DFT results

Task: estimate the HSEsol result for RbPt₂S₃ in P3̄m1, no. 164.
Answer: computed band gap 2.2 eV

Q: What does r2SCAN give for TaFeAl₂ in C2/m, no. 12?
A: The computed band gap is 0.0 eV.